Within HSE06, an O vacancy near the interface of SiO2 on the polar faces of 4H-SiC (model 3) (0.8 Å into the amorphous SiO2 from interface 1, the Si face, (0001), of 4H-SiC against SiO2, at a site bonded to 2 Si) (remark: one site in one model; a metastable level; this method missed its lab check; includes rebonding) is found to have a vertical transition level for charge +2 to +1 above the VBM of 4H-SiC of 1.85 eV, a reorganization energy in the final charge state, q = +2 → +1 of 1.21 eV and an offset ΔQ of the potential energy minima in the configuration coordinate diagram, +2/+1 of 12.0 amu^½ Å.